Calculated properties

When SnBr2 in Fm-3m is calculated with r2SCAN+rVV10, the crystallographic density Dx is 4.90 g/cc and the cohesive energy Ec is 2.88 eV atom⁻¹. As measured, SnBr2 (Pnma) has a density of 4.923 g/cm³ and a cohesive energy of 2.71 eV per atom (heats of formation).